Relaxed structures from a DFT study of interstitial H near the interface of amorphous SiO2 on β-Ga2O3(010)

They can include metastable forms and reference structures, such as a clean host or a free molecule. Learned potentials proposed many of the starting structures, and made any amorphous part.

A periodic cell (Ga64HO176Si40, net moment 1 μB), relaxed in r2SCAN:
281
Lattice="12.2476 0 0 -2.7362 11.2917 0 0 0 24.9266" pbc="T T T"
O 9.992 2.681 0.308
Ga 0.103 4.594 0.532
O 8.74 4.901 0.494
O 7.966 10.588 0.52
Ga 6.887 5.257 0.624
Ga 4.078 0.881 0.681
O 6.125 1.275 0.8
O 5.477 4.186 0.778
O 4.748 7.157 0.849
O 3.89 9.663 0.772
Ga 2.844 6.291 0.905
O 8.55 8.184 0.886
O 0.067 8.672 0.876
Ga 0.419 0.04 0.979
O 2.137 0.67 0.983
O 0.924 6.096 1.038
Ga -1.752 8.036 0.98
Ga 5.504 10.322 1.016
O -0.805 4.157 2.124
Ga 4.491 3.879 2.207
O -2.146 9.756 2.157
O -0.027 1.226 2.319
O 3.787 2.149 2.29
Ga 9.646 3.556 2.32
O -1.391 6.919 2.346
Ga 2.901 9.544 2.253
Ga 7.077 1.557 2.383
Ga 1.891 1.788 2.445
O 7.786 3.239 2.424
O 3.191 5.181 2.416
O 6.985 5.998 2.391
Ga 5.669 7.262 2.441
Ga 0.535 7.38 2.403
O 2.425 7.717 2.384
O 6.33 9.024 2.376
O 1.701 10.91 2.369
O 8.353 0.215 2.491
Ga 8.235 9.17 2.557
Ga 0.24 4.336 3.683
Ga -1.011 9.97 3.747
Ga 11.187 1.001 3.792
O 9.984 2.36 3.782
O 1.512 3.014 3.798
Ga 7.2 4.615 3.782
O 9.208 4.873 3.787
Ga 9.811 6.614 3.819
O 3.947 9.678 3.845
O 2.269 0.454 3.883
Ga 4.298 0.691 3.884
O 6.1 1.313 3.909
O 5.389 4.022 3.857
O 0.9 6.066 3.898
Ga 2.912 6.324 3.93
O 8.573 7.97 3.916
O 0.186 8.608 3.869
O 7.843 10.522 3.882
O 4.721 6.999 3.957
Ga 5.765 10.277 3.954
O -0.056 1.154 5.337
Ga 1.776 1.766 5.33
Ga 9.701 3.5 5.324
O -0.704 4.097 5.254
O -2.027 9.755 5.308
Ga 7.115 1.495 5.428
O 3.758 2.015 5.359
O 7.727 3.24 5.36
Ga 4.395 3.781 5.396
O 3.155 5.138 5.429
O 7.005 5.753 5.37
O -1.451 6.799 5.367
Ga 0.396 7.387 5.412
O 2.379 7.639 5.411
O 6.343 8.904 5.387
Ga 8.365 9.171 5.428
Ga 2.96 9.41 5.369
O 1.723 10.768 5.409
O 8.34 0.127 5.459
Ga 5.78 7.109 5.46
O 9.96 2.243 6.792
O 1.549 2.929 6.815
Ga 0.317 4.286 6.77
O 9.226 4.765 6.821
O 2.286 0.401 6.892
Ga 4.26 0.646 6.923
Ga 11.198 0.91 6.862
O 6.076 1.23 6.923
Ga 7.216 4.524 6.865
O 0.9 6.036 6.901
Ga 9.774 6.541 6.88
O 8.57 7.931 6.866
O 3.951 9.596 6.92
Ga -1.042 9.91 6.873
Ga 5.802 10.165 6.918
O 7.845 10.444 6.891
O 5.369 3.944 6.963
Ga 2.927 6.298 6.954
O 4.783 6.894 6.98
O 0.152 8.528 6.951
Ga 1.779 1.726 8.279
O 7.738 3.112 8.326
Ga 9.746 3.364 8.305
O -0.668 3.978 8.287
O 8.312 0.072 8.425
O -0.014 1.022 8.383
O 7.105 5.705 8.393
O -1.483 6.667 8.426
O 2.354 7.609 8.431
O 6.329 8.852 8.408
Ga 8.339 9.114 8.374
O -2.053 9.657 8.4
Ga 7.051 1.398 8.47
O 3.757 2.009 8.462
O 3.141 5.101 8.458
Ga 5.835 7.035 8.511
Ga 0.365 7.266 8.461
Ga 2.948 9.376 8.46
O 1.717 10.75 8.487
Ga 4.441 3.802 8.595
O 10.093 2.116 9.819
O 1.45 2.784 9.81
Ga 0.284 4.195 9.824
O 9.333 4.585 9.751
O 8.519 7.817 9.781
Ga 11.274 0.767 9.943
Ga 7.37 4.38 9.874
O 0.893 5.914 9.931
Ga 9.723 6.407 9.918
Ga 5.795 10.163 9.87
O 7.821 10.382 9.883
O 2.273 0.2 9.981
Ga 4.201 0.705 9.965
O 6.024 1.218 9.998
Ga 2.894 6.317 9.964
O 4.788 6.915 9.997
O 3.935 9.634 9.987
Ga -1.073 9.72 9.96
O 5.519 4.128 10.07
O -0.051 8.246 10.056
O 7.866 3.115 11.232
Ga 1.769 1.642 11.26
Ga 9.74 3.209 11.297
O 3.487 5.089 11.341
O 2.388 7.562 11.335
Ga 8.132 8.761 11.329
O 3.616 1.867 11.404
O -0.631 3.821 11.416
O 7.246 5.734 11.375
Ga 5.314 5.767 11.351
O 9.913 9.584 11.404
O 8.177 0.133 11.488
Ga 7.003 1.565 11.542
O 6.311 9.164 11.512
O 0.069 0.828 11.61
Ga 3.059 9.22 11.592
O 9.863 6.162 11.72
Ga 0.593 7.165 11.67
O 1.607 10.373 11.865
Ga 3.471 3.52 12.148
O 1.665 3.159 12.538
Si 8.414 6.24 12.482
Si -2.246 10.77 12.511
Si 5.564 10.182 12.583
Si 0.318 4.126 12.767
O 0.616 5.675 12.773
O -0.046 8.478 12.774
O 9.833 2.308 12.882
O 8.138 7.769 12.854
O -0.708 11.056 12.915
O 5.928 1.53 12.967
O 4.156 9.572 12.988
Si 0.543 9.932 13.039
O 5.126 6.287 13.111
O 4.637 3.757 13.675
O 9.023 10.424 13.705
O 8.48 5.266 13.762
O 6.427 10.654 13.84
O -0.365 3.458 14.065
Si 5.746 2.53 14.171
Si 10.546 2.558 14.291
Si 4.582 5.39 14.289
O 7.102 3.231 14.604
O 1.056 9.976 14.582
Si 7.787 10.877 14.669
O 3.042 5.546 14.783
O 10.818 1.127 15.021
Si 8.303 4.241 14.988
O 9.621 3.4 15.307
O 5.043 1.796 15.402
O 5.556 5.389 15.545
O 1.342 7.484 15.645
Si 1.283 9.1 15.922
O 7.689 9.947 15.973
Si 2.405 6.321 16.071
O 7.009 7.411 16.325
O 7.968 5.003 16.363
Si 6.648 5.882 16.625
O 2.694 9.534 16.583
O 3.673 7.097 16.741
O 5.217 9.284 16.746
Si 6.782 8.917 16.821
Si 4.614 1.99 16.931
O 3.09 1.478 17.041
O 1.752 5.234 17.108
O 0.181 9.439 17.062
Si 3.844 8.632 17.259
O 4.725 3.547 17.372
O 5.533 1.129 17.948
O 6.138 5.589 18.137
O 0.84 1.841 18.337
O 10.535 1.921 18.312
O 7.157 8.939 18.378
Si 2.371 1.378 18.483
O 7.968 1.819 18.467
O 8.935 10.838 18.505
O -0.482 5.252 18.568
Si 1.129 5.419 18.614
Si 5.314 4.312 18.691
Si 0.041 9.657 18.664
Si 11.789 1.111 18.915
O 3.707 8.531 18.877
O 1.537 6.935 18.972
O -0.374 11.164 19.02
Si 6.5 1.665 19.134
Si 9.268 2.51 19.115
O 9.385 4.116 19.081
O -1.118 8.657 19.143
Si 7.945 9.885 19.385
O 3.153 2.337 19.511
O 6.134 3.201 19.544
Si 10.5 5.168 19.572
O 1.368 9.397 19.554
O 4.144 4.804 19.683
O 9.713 6.566 19.659
Si 2.358 8.121 19.691
O 1.64 4.431 19.806
Si 10.096 8.031 20.177
Si 3.044 3.761 20.286
O 6.956 10.779 20.296
O 6.407 0.66 20.383
O 8.793 8.937 20.366
O 11.689 1.117 20.55
O 9.296 2.075 20.685
O -1.134 4.846 21.055
Si 10.186 0.796 21.154
O 2.648 7.645 21.202
O -1.523 7.931 21.668
Si 5.688 0.281 21.792
O 4.205 0.908 21.812
O 3.316 3.435 21.846
O 3.067 9.987 22.045
Si 11.055 4.255 22.53
Si 2.907 8.474 22.574
O 10.051 0.523 22.69
Si 3.448 2.028 22.738
O -0.317 2.932 22.705
O 1.893 1.55 22.859
O 9.516 4.029 22.946
O 6.521 0.95 22.982
Si -1.852 8.51 23.113
O 4.264 7.844 23.236
O 8.876 9.117 23.329
O 1.621 8.303 23.567
O -0.769 9.618 23.576
Si 0.729 2.202 23.722
O -0.597 5.225 23.754
H -1.073 6.161 23.913
O 6.559 6.42 24.11
O 4.063 2.158 24.195
O 7.55 2.929 24.184
O -1.748 7.305 24.195
Si 5.412 7.514 24.313
O -0.131 0.972 24.377
Ga 10.215 0.958 24.413
Si 7.047 1.41 24.387
Si 8.951 3.67 24.41
Si 0.655 9.351 24.397
O 6.319 8.955 24.461
Si 7.933 9.138 24.628
O 1.477 10.675 24.552
O 8.389 0.512 24.773
O 1.133 3.222 24.915

A periodic cell (Ga64HO176Si40, charge -1), relaxed in r2SCAN:
281
Lattice="12.2476 0 0 -2.7362 11.2917 0 0 0 24.9266" pbc="T T T"
O 0.973 3.046 0.201
O 9.869 2.576 0.352
Ga -0.189 4.51 0.529
O 7.557 10.492 0.527
Ga 9.477 6.614 0.597
Ga 4.128 0.94 0.656
Ga 6.522 5.255 0.696
O 5.249 6.95 0.659
O 4.228 9.375 0.715
O 6.119 1.347 0.787
O 5.244 4.095 0.808
O 9.948 4.802 0.759
O 8.246 8.089 0.847
O 2.247 0.634 1.018
Ga 2.531 6.049 1.015
O 0.77 8.78 1.049
Ga -2.121 11.161 0.976
Ga 5.682 10.533 1.081
O 0.7 5.992 1.173
Ga 2.75 9.349 2.148
O 10.532 6.989 2.188
Ga 0.159 7.422 2.204
O -2.22 9.76 2.198
O 0.028 1.11 2.312
Ga 9.785 3.445 2.309
Ga 4.395 3.819 2.336
O -0.636 3.908 2.313
O 2.642 7.516 2.309
O 1.922 10.938 2.294
Ga 7.036 1.646 2.385
Ga 1.843 1.796 2.421
O 3.79 2.079 2.36
O 7.827 3.299 2.365
O 6.988 5.931 2.419
O 6.31 9.027 2.43
O 3.019 5.011 2.498
Ga 5.718 7.27 2.473
Ga 8.274 9.108 2.53
O 8.275 0.267 2.556
O 3.912 9.587 3.746
Ga -1.083 9.94 3.719
Ga 4.307 0.649 3.836
Ga 11.215 0.941 3.769
O 9.949 2.254 3.814
Ga 0.35 4.306 3.768
Ga 7.245 4.565 3.807
O 9.239 4.817 3.837
Ga 9.78 6.582 3.809
O 0.104 8.539 3.768
O 2.313 0.382 3.876
O 6.09 1.351 3.919
O 1.59 2.944 3.874
O 5.394 4.009 3.897
O 0.869 6.074 3.923
Ga 2.87 6.321 3.912
O 4.741 6.898 3.944
O 8.497 7.911 3.929
O 7.809 10.479 3.892
Ga 5.728 10.221 3.955
O -0.041 1.097 5.335
Ga 1.8 1.697 5.336
Ga 9.73 3.465 5.311
O -0.676 4.043 5.301
O -1.472 6.777 5.348
Ga 0.383 7.343 5.35
Ga 2.981 9.382 5.318
O -2.055 9.704 5.303
Ga 7.112 1.468 5.429
O 3.778 1.97 5.402
O 7.734 3.206 5.371
Ga 4.379 3.748 5.428
O 3.146 5.115 5.43
O 7.019 5.714 5.393
O 2.372 7.623 5.391
O 6.302 8.856 5.404
Ga 8.326 9.14 5.407
O 1.748 10.737 5.373
O 8.288 0.063 5.457
Ga 5.774 7.05 5.461
Ga 11.196 0.874 6.845
O 9.953 2.204 6.799
O 1.559 2.877 6.834
Ga 0.334 4.24 6.805
O 9.229 4.727 6.842
Ga -1.055 9.864 6.849
O 2.289 0.348 6.895
Ga 4.264 0.615 6.89
O 6.078 1.2 6.931
Ga 7.221 4.486 6.875
O 0.899 6 6.915
Ga 2.91 6.268 6.945
Ga 9.76 6.51 6.862
O 8.551 7.898 6.859
O 0.142 8.485 6.909
O 3.935 9.557 6.902
Ga 5.783 10.122 6.916
O 7.823 10.411 6.892
O 5.367 3.919 6.987
O 4.771 6.854 6.982
Ga 1.778 1.679 8.286
O 7.731 3.083 8.341
Ga 9.742 3.34 8.301
O -0.672 3.946 8.312
O 8.3 0.037 8.425
O -0.023 0.985 8.378
O 7.097 5.673 8.408
O -1.497 6.642 8.415
Ga 0.352 7.236 8.432
O 2.342 7.583 8.428
O 6.315 8.819 8.413
Ga 8.328 9.081 8.355
Ga 2.932 9.35 8.439
O -2.062 9.623 8.386
Ga 7.045 1.369 8.475
O 3.751 1.982 8.476
O 3.13 5.075 8.464
Ga 5.824 7.002 8.507
O 1.71 10.727 8.472
Ga 4.428 3.774 8.607
O 10.076 2.087 9.823
O 1.442 2.752 9.816
Ga 0.283 4.168 9.84
O 9.324 4.556 9.763
O 8.509 7.791 9.772
Ga 4.193 0.683 9.95
Ga 11.258 0.74 9.929
Ga 7.358 4.354 9.883
O 0.881 5.892 9.941
Ga 9.712 6.381 9.909
Ga -1.082 9.694 9.941
Ga 5.777 10.128 9.863
O 7.81 10.35 9.886
O 2.262 0.175 9.973
O 6.015 1.193 10.003
Ga 2.881 6.3 9.956
O 4.777 6.894 9.994
O -0.055 8.224 10.035
O 3.917 9.609 9.974
O 5.504 4.105 10.089
O 7.851 3.094 11.243
Ga 1.761 1.614 11.263
Ga 9.727 3.188 11.293
O 3.467 5.077 11.341
O 2.378 7.543 11.333
Ga 8.117 8.752 11.306
O 3.606 1.843 11.405
O -0.642 3.799 11.426
O 7.233 5.714 11.39
Ga 5.299 5.751 11.351
O 9.907 9.563 11.393
O 8.159 0.115 11.488
O 6.289 9.141 11.508
O 0.051 0.809 11.597
Ga 6.983 1.545 11.551
Ga 3.048 9.202 11.58
O 9.851 6.153 11.717
Ga 0.582 7.142 11.655
O 1.599 10.362 11.85
Ga 3.456 3.501 12.131
O 1.653 3.139 12.542
Si 8.405 6.238 12.483
Si -2.26 10.753 12.492
Si 5.548 10.164 12.578
Si 0.307 4.109 12.773
O 0.6 5.66 12.775
O 8.129 7.771 12.841
O -0.049 8.467 12.757
O 9.816 2.303 12.889
O -0.721 11.049 12.888
O 5.908 1.523 12.979
O 4.137 9.557 12.984
Si 0.53 9.925 13.019
O 5.094 6.3 13.102
O 4.621 3.766 13.656
O 9.016 10.423 13.695
O 8.474 5.29 13.785
O 6.417 10.636 13.832
O -0.377 3.447 14.074
Si 5.727 2.544 14.165
Si 10.527 2.556 14.297
Si 4.549 5.397 14.274
O 7.092 3.242 14.579
O 1.021 9.994 14.567
Si 7.778 10.87 14.658
O 3.007 5.545 14.769
O 10.794 1.12 15.022
Si 8.285 4.247 14.995
O 9.604 3.404 15.31
O 5.014 1.849 15.411
O 5.527 5.392 15.528
O 1.309 7.508 15.609
Si 1.249 9.119 15.908
Si 2.36 6.339 16.044
O 7.697 9.936 15.956
O 7.002 7.408 16.299
O 7.921 4.984 16.378
O 2.671 9.553 16.549
Si 6.611 5.889 16.614
O 3.639 7.114 16.698
O 5.215 9.285 16.682
Si 6.779 8.915 16.803
Si 4.598 2.039 16.945
O 0.142 9.447 17.048
O 3.092 1.479 17.065
O 1.675 5.271 17.078
Si 3.837 8.651 17.202
O 4.658 3.6 17.388
O 5.575 1.215 17.933
O 6.071 5.646 18.124
O 0.823 1.854 18.343
O 10.539 2.015 18.384
O 7.148 8.942 18.357
Si 2.351 1.392 18.499
O 7.988 1.938 18.53
O 8.898 10.87 18.473
O -0.524 5.37 18.64
Si 1.087 5.476 18.6
Si 5.255 4.373 18.7
Si 0.014 9.671 18.655
O 3.732 8.568 18.82
Si 11.768 1.132 18.935
O 1.571 6.978 18.928
O -0.413 11.173 19.02
Si 6.505 1.762 19.145
Si 9.287 2.597 19.222
O 9.396 4.21 19.234
O -1.095 8.642 19.191
Si 7.946 9.886 19.369
O 3.13 2.364 19.518
O 6.106 3.289 19.546
O 1.394 9.462 19.473
Si 2.372 8.186 19.623
O 4.1 4.844 19.717
O 1.609 4.459 19.753
Si 10.58 5.173 19.786
O 9.905 6.586 20.158
Si 2.985 3.791 20.29
O 8.797 8.941 20.343
O 6.942 10.782 20.261
O 6.363 0.769 20.392
Si 10.191 8.15 20.381
O 11.692 1.076 20.566
O 9.308 2.066 20.76
O -0.957 4.56 21.098
O 2.645 7.773 21.148
Si 10.187 0.759 21.179
Si 5.64 0.441 21.811
O 4.133 1.001 21.818
O -1.396 8.455 21.823
O 3.182 3.475 21.859
O 3.039 10.144 22.054
Si 2.682 8.643 22.505
O 10.028 0.37 22.691
Si 11.181 4.172 22.661
Si 3.35 2.083 22.771
O -0.526 2.641 22.892
O 6.455 1.222 22.952
O 1.829 1.538 22.956
O 9.602 4.13 23.046
O 1.307 8.494 23.332
O 3.878 7.981 23.402
Si -1.853 8.605 23.359
O 8.86 9.21 23.428
O -0.243 5.058 23.685
Si 0.636 2.068 23.881
O 6.271 8.766 24.04
O 10.425 7.23 24.136
O -0.913 9.699 24.142
O 4.006 2.242 24.206
O 7.575 3.091 24.343
Ga 10.172 0.998 24.359
Si 7.041 1.579 24.376
O -0.162 0.727 24.471
Si 8.961 3.965 24.518
H 3.057 5.872 24.542
Si 0.692 9.462 24.51
O 1.593 10.765 24.475
O 8.003 5.497 24.644
Si 4.854 8.215 24.626
Si 7.76 9.1 24.568
O 8.269 0.526 24.67

A periodic cell (Ga64HO176Si40, charge -1), relaxed in r2SCAN:
281
Lattice="12.2476 0 0 -2.7362 11.2917 0 0 0 24.9266" pbc="T T T"
O 1.099 3.259 0.167
O 9.975 2.709 0.446
O 8.725 5.057 0.364
Ga 10.364 6.186 0.467
O 7.803 10.538 0.541
Ga -0.037 4.662 0.569
Ga 6.831 5.261 0.576
Ga 4.114 0.957 0.65
O 6.172 1.37 0.749
O 5.464 4.158 0.785
O 4.597 7.055 0.814
O 3.915 9.608 0.793
O 1.107 6.135 0.93
O 8.408 8.058 0.86
O 2.187 0.742 0.998
O 0.555 8.856 1.018
Ga 5.533 10.321 0.994
Ga -2.208 11.268 1.032
Ga 2.86 6.434 1.224
O -1.451 6.921 2.178
Ga 2.859 9.564 2.236
O -2.196 9.847 2.241
O -0.004 1.237 2.341
O 3.801 2.187 2.324
Ga 4.536 3.876 2.26
O -0.732 4.071 2.329
Ga 0.42 7.499 2.255
O 1.796 11.023 2.334
Ga 7.099 1.56 2.361
O 7.864 3.239 2.406
Ga 9.764 3.384 2.44
O 6.938 5.967 2.354
Ga 5.648 7.257 2.441
O 6.319 8.981 2.384
O 8.359 0.207 2.475
Ga 1.886 1.846 2.457
O 3.236 5.173 2.504
O 2.437 7.732 2.549
Ga 8.328 9.036 2.477
Ga 9.884 6.588 3.744
Ga -1.047 9.979 3.727
Ga 11.239 0.901 3.813
Ga 0.3 4.325 3.81
Ga 7.258 4.606 3.778
O 9.242 4.84 3.804
O 0.121 8.581 3.843
O 3.954 9.684 3.835
O 2.302 0.455 3.895
Ga 4.314 0.724 3.878
O 6.13 1.347 3.903
O 9.982 2.233 3.9
O 1.586 3.015 3.884
O 5.438 4.025 3.896
O 0.908 6.073 3.913
O 8.598 7.9 3.911
Ga 5.795 10.247 3.925
O 7.839 10.445 3.883
Ga 2.888 6.343 4.024
O 4.727 6.976 3.976
O -1.433 6.762 5.337
O -2.028 9.743 5.32
O -0.025 1.121 5.37
Ga 7.144 1.474 5.421
Ga 1.806 1.742 5.358
O 3.796 2.01 5.4
O 7.756 3.221 5.389
Ga 9.728 3.464 5.379
Ga 4.421 3.778 5.422
O -0.685 4.057 5.35
O 7.028 5.733 5.381
Ga 0.393 7.388 5.373
O 6.352 8.873 5.406
Ga 8.371 9.138 5.388
Ga 2.991 9.415 5.363
O 1.751 10.771 5.4
O 8.347 0.092 5.452
O 3.168 5.126 5.479
Ga 5.798 7.085 5.468
O 2.382 7.648 5.463
Ga 0.348 4.266 6.844
Ga 9.788 6.525 6.848
O 2.31 0.383 6.919
Ga 4.283 0.637 6.921
Ga 11.217 0.885 6.883
O 6.1 1.221 6.927
O 9.97 2.212 6.85
O 1.574 2.904 6.861
Ga 7.236 4.509 6.875
O 9.242 4.746 6.854
O 0.916 6.022 6.936
O 8.588 7.916 6.857
O 0.149 8.511 6.939
O 3.965 9.584 6.931
Ga -1.04 9.897 6.869
Ga 5.819 10.148 6.91
O 7.853 10.424 6.902
O 5.385 3.94 6.996
Ga 2.93 6.297 6.992
O 4.793 6.876 6.993
Ga 1.796 1.701 8.317
Ga 9.76 3.351 8.34
O -0.652 3.962 8.348
O 8.322 0.058 8.43
O -0.004 1.011 8.415
O 7.749 3.103 8.356
O 7.116 5.696 8.407
O -1.478 6.655 8.41
Ga 0.363 7.263 8.449
O 6.341 8.838 8.421
Ga 8.35 9.101 8.356
O -2.045 9.655 8.407
Ga 7.064 1.387 8.476
O 3.773 2.003 8.498
O 3.145 5.094 8.494
Ga 5.843 7.024 8.518
O 2.357 7.607 8.461
Ga 2.958 9.373 8.464
O 1.734 10.751 8.5
Ga 4.447 3.795 8.618
O 9.346 4.581 9.776
O 8.537 7.818 9.78
O 10.091 2.109 9.861
O 1.466 2.77 9.853
Ga 0.305 4.184 9.874
Ga 7.379 4.379 9.882
Ga 9.737 6.406 9.909
Ga 5.804 10.15 9.869
O 7.825 10.372 9.898
O 2.28 0.197 10.005
Ga 4.214 0.703 9.984
Ga 11.273 0.76 9.964
O 6.038 1.216 10.014
O 0.895 5.911 9.969
Ga 2.897 6.318 9.988
O 4.791 6.911 10.005
O 3.942 9.629 9.996
Ga -1.078 9.716 9.97
O 5.526 4.129 10.095
O -0.059 8.238 10.05
Ga 1.781 1.628 11.302
O 7.87 3.131 11.257
Ga 9.743 3.222 11.323
Ga 8.13 8.762 11.319
O 3.629 1.868 11.445
O 3.49 5.088 11.368
O 7.257 5.748 11.369
Ga 5.323 5.759 11.351
O 2.389 7.564 11.36
O 9.903 9.593 11.426
O 8.191 0.138 11.495
O -0.623 3.817 11.458
O 6.307 9.157 11.521
O 0.056 0.835 11.637
Ga 7.021 1.572 11.551
Ga 3.066 9.223 11.596
O 9.874 6.174 11.72
Ga 0.59 7.153 11.667
O 1.609 10.382 11.852
Ga 3.474 3.525 12.185
Si 8.422 6.248 12.476
Si -2.263 10.777 12.534
O 1.67 3.157 12.584
Si 5.569 10.186 12.586
O -0.062 8.488 12.742
Si 0.323 4.129 12.807
O 0.618 5.68 12.803
O 9.812 2.343 12.923
O 8.147 7.777 12.855
O -0.713 11.074 12.898
O 5.976 1.565 12.998
O 4.156 9.589 12.995
Si 0.53 9.94 13.01
O 5.15 6.312 13.101
O 4.667 3.793 13.705
O 8.469 5.258 13.748
O 9.041 10.445 13.764
O 6.443 10.655 13.838
O -0.371 3.475 14.106
Si 5.751 2.55 14.204
Si 10.528 2.59 14.33
Si 4.608 5.438 14.296
O 1.014 9.981 14.556
O 7.07 3.273 14.717
Si 7.778 10.898 14.7
O 3.053 5.56 14.754
O 10.793 1.152 15.047
Si 8.29 4.29 15.02
O 9.606 3.441 15.344
O 4.997 1.781 15.384
O 5.571 5.546 15.561
O 1.294 7.467 15.572
Si 1.197 9.075 15.881
Si 2.36 6.316 16.024
O 7.638 9.999 16.024
O 7.979 5.121 16.358
O 7.041 7.507 16.609
O 5.105 9.274 16.596
O 2.583 9.537 16.566
Si 6.648 5.958 16.693
O 3.593 7.104 16.732
Si 4.531 1.979 16.903
Si 6.669 9.043 16.9
O 2.995 1.495 16.985
O 1.702 5.215 17.035
O 0.055 9.372 16.989
Si 3.758 8.649 17.208
O 4.679 3.542 17.327
O 5.402 1.099 17.942
O 10.428 1.83 18.224
O 6.102 5.554 18.164
O 0.74 1.81 18.281
O 7.842 1.822 18.302
Si 2.273 1.348 18.426
O -0.539 5.267 18.455
Si 1.072 5.404 18.541
O 6.782 9.331 18.467
Si -0.101 9.597 18.593
Si 5.249 4.281 18.672
O 8.895 10.812 18.707
O 9.296 4.111 18.841
O 3.632 8.58 18.827
Si 11.696 1.126 18.933
O 1.519 6.906 18.915
O -0.48 11.121 18.92
Si 9.154 2.496 18.96
O -1.27 8.592 19.049
Si 6.426 1.639 19.08
O 3.052 2.29 19.474
O 6.064 3.167 19.521
Si 10.484 5.012 19.49
O 1.235 9.357 19.475
Si 7.835 9.885 19.532
Si 2.281 8.133 19.628
O 1.563 4.4 19.724
O 4.064 4.755 19.652
O 9.902 6.417 20.02
Si 2.947 3.719 20.246
Si 10.057 8.005 20.225
O 8.575 8.623 20.185
O 6.381 0.646 20.339
O 11.59 1.315 20.546
O 9.099 2.039 20.518
O 11.048 4.17 20.739
O 7.061 10.749 20.656
O 2.59 7.715 21.145
Si 10.12 0.97 21.204
O -1.545 8.419 21.644
Si 5.696 0.334 21.788
O 4.212 0.96 21.806
O 3.197 3.411 21.809
O 3.111 10.043 22.047
Si -0.961 4.255 22.32
Si 2.825 8.532 22.527
O -0.082 5.558 22.685
O 9.984 1.074 22.756
Si 3.438 2.05 22.76
O -0.165 2.965 22.818
O 6.555 1.068 22.927
O 1.928 1.512 23.037
H -0.582 6.319 23.041
O 9.822 4.202 23.052
O 4.116 7.8 23.233
Si -1.905 8.615 23.205
O 8.799 9.182 23.371
O 1.525 8.414 23.478
Si 0.772 2.213 23.891
O 10.431 7.178 23.887
O -0.863 9.644 23.89
O 7.683 3.01 24.127
O 6.407 6.378 24.07
O 4.115 2.276 24.179
Si 7.106 1.497 24.34
Si 5.3 7.508 24.272
Si 9.101 3.721 24.396
O 6.223 8.904 24.42
O 1.485 10.827 24.416
O -0.126 0.947 24.488
Ga 10.234 0.95 24.517
Si 0.694 9.456 24.469
O 8.38 0.528 24.749
Si 7.861 9.069 24.672
